Simulation summary

At the r2SCAN+rVV10 with PBEsol's Born charges and ε∞ level, gallium-doped TiO2 anatase with interstitial lithium (2 Ga in place of Ti and 2 Li_int in 8 formula units) (most stable ordering identified (P-1), optimized at zero stress, undistorted anatase axes labeled so that a ≤ b, single-domain state at 0 K and fixed strain) (remark: this method missed its lab check) shows an a-axis large-signal dielectric constant κ for a ±1 MV/cm field swing of 76.6, an electric-field-induced polarisation in the a direction at 1 MV/cm of 6.69 μC/cm2 and an a-axis stored energy density U at 1 MV/cm of 3.24 J/cm³.
At the optB88-vdW//rev-vdW-DF2 level, the reaction CCCHCHCHCO* → CCHCHCHCC* + O* on Cu(111) (remark: not checked against measurements) shows a surface reaction energy ΔE, each adsorbate in its own cell of 0.35 eV.
According to a mean-field microkinetic model on optB88-vdW//rev-vdW-DF2 (worse than guessing on published processes), thermal ALD of molybdenum films on Mo(110) from MoI4, with SiH4 as the second reactant (doses: 10 Pa for 2 s then 100 Pa for 10 s, with 5 s purges) (remark: this model missed its lab check) has a lower limit of the ALD temperature window (scanned from 50 to 400 °C) of 250 °C and an upper temperature limit of the ALD window (scanned from 50 to 400 °C) of 325 °C.
According to r²SCAN, a stack of orthorhombic HfO2(100) on amorphous Al2O3 (interface 2) (remark: one small model of the interface; the same calculation in HSE06 missed its lab check) has a valence band offset (VBM of orthorhombic HfO2 less that of amorphous Al2O3) of -0.54 eV and a conduction band offset (CBM of amorphous Al2O3 less that of orthorhombic HfO2) of 0.03 eV.
At the r2SCAN+rVV10 level, barium-doped tetragonal ZrO2 (space group P42/nmc) with Ba on 3.12% of its cation sites and compensating vacancies on 1.56% of its O sites (in-plane lattice fixed to the polar phase's (111) plane at +1% biaxial strain, most stable orientation of this phase, one Zr31BaO63 special quasirandom structure) (remark: the tetragonal cell is distorted, and is tetragonal only on average) shows an effective coordination number around Ba of 8.1, an average bond length l_av of Ba of 2.625 Å, an effective coordination number around Zr of 6.6, an average bond length l_av of Zr of 2.152 Å, an effective coordination number around O of 3.3 and an average bond length l_av of O of 2.155 Å.
According to r2SCAN+rVV10, the reaction Si-N + NH3 → Si-NH2 + H-N of one molecule with one Si-N bond in amorphous SiOCN with 11% H (modelled as Si40O40N18C10H14) (at one 1.73 Å bond picked as typical, with the attacked Si bonded to 2 O, 1 N and 1 C, and the leaving N to 3 Si at angles of 116° and 118° to the bond) (remark: the glass is a bond-switching model; the attacked bond doesn't fully break; a higher saddle may lie on the way) has a ZPE(TS) − ZPE(free gas) − ZPE(empty glass) of 0.01 eV.
At the ωB97M-V/SMD//B3LYP-D4 with 12 explicit outer waters plus a DLPNO-CCSD(T) correction found without them level, the aqueous equilibrium [VO(O2)(OH)2]⁻ + H2O2 ⇌ [VO(O2)2(H2O)]⁻ + H2O (ligand, in any protonation state: peroxide) (remark: not checked against measurements, and ωB97M-V/SMD's mean absolute error on binding constants is 1.8 log units; a large T1 diagnostic) shows a log_10 K (25 °C) of 12.3.
At the r2SCAN+rVV10 level, a C atom (bonded to 2 H and 2 C; one of 2 alike) of intact adsorbed tricarbonyl(1,3-cyclohexadiene)ruthenium on (0001) face of ruthenium with 25% of its hcp hollows filled by oxygen in a 2×2 superstructure (θ = 0.99 nm⁻²) shows a shortest C–H bond length of 1.09 Å, a d_max(C–H) of 1.10 Å, a min. C-C bond distance of 1.51 Å, a maximum C–C bond length of 1.53 Å and a vertical position with respect to the top non-H surface atom prior to adsorption of 3.7 Å.
According to PBEsol on r2SCAN+rVV10 geometries, an unsupported (001) nanosheet comprising 6 cationic layers of orthorhombic Pca21-HfO2 (polar direction c, 1×2 lateral cell, positive face capped with 2 OH⁻ and negative face with 2 H⁺, 2 Sc atoms on the Hf sublattice and 1 vacant O site per 52 Å² cell, dopants confined to the outermost cation layer of the positive-polarity face) (remark: not checked against measurements; sensitive to the arrangement of H) has a change in vacuum-level offset upon doping (positive-polarization face minus negative-polarization face) of -0.10 eV.
At the HSE06 ΔSCF on r2SCAN geometries level, an In atom (with a share of the trapped electrons; neighbours O at 2.10, 2.21, 2.22 and 2.64 Å; nearest metal Zn at 2.60 Å; 1.75 Å from the defect) at an O vacancy holding one H (charge -1; as H on metal; the missing O was bonded to 2 Ga and 1 Zn; nearest metals In at 1.8 Å, Zn at 2.1 Å, Ga at 2.7 Å, In at 3.0 Å and Ga at 3.1 Å) in amorphous indium gallium zinc oxide with an atomic ratio of In:Ga:Zn = 1:1:2 (remark: not checked against measurements; a learned potential made the glass; it may ionize in a larger cell; metals trap two of the electrons, and in HSE06 such forms are almost never as stable as charge +1; without the cell's charged background, about 0.2 eV higher per unit of positive charge) shows an In 3d chemical shift in binding energy, referenced to the average of all In sites in the defect-free film of -0.73 eV.
At the RPBE//r2SCAN+rVV10 level, the reaction Sn* + 4 F* + 2 SiCl4(g) → Sn vacancy + SnF2Cl2(g) + 2 SiFCl3(g) at a top Sn atom (originally bonded to 5 O and 1 F) on rutile SnO2(110) fluorinated to a coverage of 9.3 F atoms/nm² (cell area 1.29 nm²) (remark: r2SCAN+rVV10 missed its lab check on which materials etch; sensitive to the slab's thickness) shows a ΔE_overall per atom removed of 1.00 eV.
According to PBE0-D3(BJ)//ωB97X-D3(BJ), the gas-phase reaction e + Au(NH3) → NH3⁺ + Au + 2e (remark: not checked against measurements) has a reaction threshold energy from thermochemistry at 0 K of 10.55 eV.
At the r2SCAN + harmonic transition-state theory level, an unsaturated bond on three-coordinate Si (nearest neighbors Ge, O and Si) near the boundary between SiO2 and the (001) face of Si0.5Ge0.5 strained to the lattice parameter of Si (0.7 Å into the Si0.5Ge0.5 from interface 2, total charge 0, reaction: Si• + H2O → Si-OH + H) (remark: one path at one site in one model; the released atom ends up bonded, not free; only H's modes are counted, with one too many at the saddle; no tunnelling; not checked against measurements) shows a k_H/k_D for the reverse reaction at 125 °C of 0.4 and a k_H/k_D for the reverse reaction at 400 °C of 0.6.
According to r2SCAN+rVV10, the reaction MoO2Cl2 → MoO2Cl* + Cl* (dissociative adsorption) on unpassivated Ir(111) surface (surface supercell of 1.02 nm²) (remark: the saddle covers only a later part of the step) has a Bader charge of the reacting Ir atom at the transition state of -0.03 e, a Bader charge of the reacting Mo atom at the transition state of 2.06 e and a Bader charge of the reacting Cl atom at the transition state of -0.42 e.
At the ωB97M-V with measured sublimation enthalpies and rev-vdW-DF2's formation energy of the solid level, the reaction PtF6(g) + 5/2 SiH2Cl2(g) → PtSi(s) + 3/2 SiF4(g) + 5 HCl(g) (remark: this method missed its lab check) shows a Δ_rH(298 K) of -16.79 eV.
At the PBEsol level, Al self-diffusion along the Σ7 (321)[-111] symmetric tilt grain boundary in fcc Al (remark: the same calculation in r2SCAN missed its lab check) shows a V_Al formation energy of 0.36 eV and an Al self-interstitial formation energy of 0.36 eV.
According to RPBE on r2SCAN geometries, Ti migration by the vacancy mechanism in NiAl in Pm-3m (on Ni's site, paired with a vacancy of Ni, rich limits set by the pure elements or spontaneous vacancies, ignoring other compounds) (remark: the same calculation in r2SCAN missed its lab check; an upper bound; diffusion in real samples may be far faster) has an activation energy of diffusion with equilibrium vacancies, Ni-rich of 3.35 eV and an activation energy of diffusion with equilibrium vacancies, Al-rich of 2.30 eV.
According to LC-ωPBE-D3(BJ)/SMD//B3LYP-D4 with no outer waters and a literature proton hydration energy, the reduction half-reaction [Ru(C6H4O2)(H2O)4]⁺ + e⁻ → [Ru(C6H4O2)(H2O)4] in water (ligand, in any protonation state: catecholate) (remark: the same calculation in ωB97M-V/SMD missed its lab check; the method's mean absolute error on like measurements is 0.44 V) has a standard redox potential (vs. SHE) of -0.32 V.
At the rev-vdW-DF2 level, CH2 adsorbed on Si-terminated ZrSi2(021) (axes c < a < b) (remark: this method missed its lab check) shows a formation energy relative to CH4(g) and H2(g) of 0.51 eV.
At the harmonic transition-state theory on RPBE//rev-vdW-DF2 level, the reaction cyclo[CH(SiH)CHCHCHCH]* → cyclo[CH(Si)CHCHCHCH]* + H* on Co/Si-terminated CoSi(100) shows a log10 of the forward rate constant in s⁻¹ at 200 °C of 10.4, a log10 of the forward rate constant in s⁻¹ at 300 °C of 11.0 and a log10 of the forward rate constant in s⁻¹ at 400 °C of 11.4.
At the r²SCAN level, Ca/Ta co-substituted Pca2₁ ZrO2 (Ca on 3.12% of cation sites, Ta on 6.25% of cation sites) (mechanically free, single Zr29Ta2CaO64 SQS, monodomain, long axis as 1, polarization as 3, sign of P taken from the fluorite reference) (remark: not checked against measurements) shows an elastic stiffness constant C11 of 340 GPa, an elastic stiffness constant C22 of 378 GPa, an elastic stiffness constant C33 of 371 GPa, an elastic stiffness constant C23 of 123 GPa, an elastic stiffness constant C13 of 98 GPa and an elastic stiffness constant C12 of 130 GPa.
According to scalar-relativistic r2SCAN, a pair of neutral Sc and Tl atoms in vacuum (lowest electronic state found, classical scattering, repulsive part of the potential, Tl projectile on a stationary Sc target, lab-frame energy) (remark: not checked against measurements) has a nuclear contribution to the stopping cross section at 555 eV of 793 eV Å², a nuclear contribution to the stopping cross section at 1664 eV of 1450 eV Å², a nuclear contribution to the stopping cross section at 5546 eV of 2630 eV Å² and a nuclear contribution to the stopping cross section at 16639 eV of 4170 eV Å².
According to DD-PBE0 on HSE06 geometries, Al on Zr's site in HfZrO4 in Pc (polar orthorhombic phase, Hf and Zr in alternate (001) planes, charge +1, spin 1, about C1 symmetry) (remark: a lower, rearranged state exists) has a N↑ − N↓ summed over all Al atoms of -0.01 electrons, a N↑ − N↓ summed over all Hf atoms of -0.03 electrons, a N↑ − N↓ summed over all O atoms of 2.06 electrons and a N↑ − N↓ summed over all Zr atoms of -0.01 electrons.
At the r2SCAN-D4//ωB97X-D3(BJ) level, the gas-phase dissociative ionization e⁻ + Sn(allyl)Cl3 → Sn(allyl)Cl2⁺ (rearranged) + Cl + 2 e⁻ (remark: not checked against measurements) shows a reaction threshold energy from thermochemistry at 0 K of 10.86 eV.
According to PBEsol (partly with r2SCAN force constants) + T-matrix and Boltzmann transport, a Ta substitutional on Ga (TaGa) in GaAs (charge state 0, 2 unpaired spins, defect concentration 1e20 cm⁻³) (remark: the same calculation in r2SCAN missed its lab check; leaves out scattering by the defect's spin or reorientation; from a small supercell, whose images affect the defect strongly) has a κ_lat at 300 K with the defects modeled as pure mass disorder of 23.2 W/(m·K) and a κ_lat at 300 K with the defect modeled as a pure force-constant perturbation of 26.2 W/(m·K).
According to r2SCAN+rVV10, the reaction Hf* + 4 Cl* + 2 Htfac(g) → Hf vacancy + HfCl2(tfac)2(g) + 2 HCl(g) (tfac = trifluoroacetylacetonate) at a top Hf atom (originally bonded to 4 O and 3 Cl) on chlorinated (-111)-oriented slab of monoclinic HfO2 with 9.2 × 10¹⁴ chlorine atoms per cm² (cell area 1.31 nm²) (remark: this method missed its lab check on which materials etch; includes the strain of a crowded layer; may include a rearrangement of the surface) has a ΔE_overall per atom removed of 0.60 eV.
According to rev-vdW-DF2, CH2CNCH2/RuAl(100) (Al-terminated) has a net QTAIM charge on the adsorbate of -2.31 e, a ΔΦ upon adsorption (1 adsorbate per 1.07 nm²) of 0.44 eV and a largest harmonic frequency of the adsorbed species of 3039 1/cm.
According to r2SCAN+rVV10, the etch step (*O)3SiF + CF2(g) → (*O)2SiF-CF2-*O (CF2 inserting into the Si-O back bond) on amorphous SiO2 with 4.1 OH per nm² (at a site with one Si that starts bonded to F at 1.56, O at 1.61, O at 1.62 and O at 1.63 Å, whose 1.61 Å bond breaks, 1.45 nm² cell) (remark: one patch of a glass that a learned potential made; one site of one small amorphous model; the surface is metastable, as it has a lower form) has an out-of-plane dipole change per cell with the reaction products still adsorbed (relative to the surface before reaction, positive outwards) of -0.04 e Å.
At the transition-state theory on HSE06-D3(BJ)//r2SCAN+rVV10 level, the reaction Si2H6 → SiH3* + SiH3* on clean silicon (100) surface with p(2×2) ordering of buckled dimers (at a gas pressure of 10 Pa, in a 1.18 nm² simulation cell) (remark: r2SCAN+rVV10 missed its lab check on sticking probabilities; a lower path may exist; an approximate top, which may be no true saddle) shows a log10 of the rate constant from the adsorbed state in s⁻¹ at 250 °C of 5.5.
At the LC-ωPBE-D3(BJ)/SMD//B3LYP-D4 level, neutral aqueous hydrolysis of Si(OH)F2–OSiH3 (a cluster mimicking SiO2) at the Si–O bond (associative pathway in pure water, 3 extra explicit H2O) (remark: this method missed its lab check) shows an activation free energy at 25 °C (largest rise from the reactants or any earlier minimum) of 45.6 kJ mol⁻¹ and a log10 of the Eyring rate constant per bond (s⁻¹) in pure water at 25 °C of 4.8.
According to PBEsol on HSE06 geometries, a H interstitial (H_i) in rutile (TiO2) (charge 0, spin 1/2, about C1 symmetry, nucleus: H with 1 O at 0.98 Å and 1 Ti at 2.39 Å, part of the defect, 2.5 Å from the atom with the most spin) has an A_iso(¹H) of 0.00 MHz, an electron–nuclear dipolar coupling A_dip of ¹H (A∥ = A_iso + 2A_dip) of 1.90 MHz and a spin-up minus spin-down electron count in the atom's Voronoi cell of 0.001 electrons.
At the ωB97X-D3(BJ) level, the transition state of the gas-phase reaction HF + Si(NH2)3 → H + SiF(NH2)3 (doublet path; second reactant: a molecular model of a K centre, which is a threefold Si with an unpaired electron; surface modeled: silicon nitride) shows an imaginary frequency magnitude of 448 1/cm, a H–Si bond length (additional bond between the reactants) of 1.68 Å, a bond order (Mayer) of the additional H···Si bonding interaction between the reactants of 0.57, a Hirshfeld charge of the first reactant fragment of -0.16 e and a net unpaired spin population on the atoms from the first reactant of 0.59.